DFT results

Q: What does DFT (r2SCAN) give for Ga on C's site in Si2CN4 (Aea2)?
A: The shortest Ga–N separation, defect charge 0 is 1.68 Å, the Ga off-site displacement, q = 0 is 0.24 Å, the shortest Ga–N separation, defect charge -1 is 1.69 Å, the Ga off-site displacement, q = -1 is 0.09 Å, the shortest Ga–N separation, defect charge -3 is 1.80 Å and the Ga off-site displacement, q = -3 is 1.20 Å.